[r2SCAN with independent particles and HSE06's gap] Al2SiTe [I-42d]: polarization anisotropy of the absorption onset = 0.05 eV, IPA optical dielectric constant = 9.37, photovoltaic efficiency limit for an absorber thickness of 500 nm = 7.7 %, optical absorption coefficient α at 589 nm = 0.03 per μm
[r2SCAN+rVV10, quasi-harmonic to first order] NiAs-type TiSb [P63/mmc]: average linear CTE at 300 K (r2SCAN) = 8.4 ×10⁻⁶ K⁻¹, average linear thermal expansion coefficient from 300 to 1000 K calculated with r2SCAN = 9.0 ×10⁻⁶ K⁻¹, average Grüneisen parameter at 300 K (r2SCAN) = 1.31, thermal pressure coefficient αK_T at 300 K calculated with r²SCAN = 2.38 MPa/K
[r2SCAN+U with the gap of HSE06, with independent particles] Magnéli phase V4O7: film extinction coefficient at 365 nm = 0.72, index of refraction of the film at 365 nm = 1.91
[r2SCAN+rVV10] NdMo6S8 (neodymium molybdenum sulfide) [R-3], wavelength: 633, thickness: 10: lowest principal plasma energy = 1.09 eV, intermediate-to-maximum principal plasma frequency ratio = 0.53, reflectance at 633 nm = 45 %, negative of the ratio of the real to the imaginary part of the permittivity at 633 nm = 0.00, L* = 72, CIE a* = -1
[DFT-r2SCAN] Ti3O5 [C2/m]: shear modulus = 69 GPa, Young modulus = 183 GPa
[DFT-HSE06] Mn4H7 (manganese hydride) [P2_1/m]: computed energy gap = 2.23 eV
[DFT-r2SCAN] Sc2GeSe [R-3m]: r2SCAN λ⟨ω²⟩ with spin-orbit correction where applied = 79 meV², Allen-Dynes logarithmic average frequency ω_ln (r2SCAN, any SOC correction included) = 21.8 meV
[DFT-r2SCAN] LaCr2Si2C [P4/mmm]: ΔH_f = -0.42 eV per atom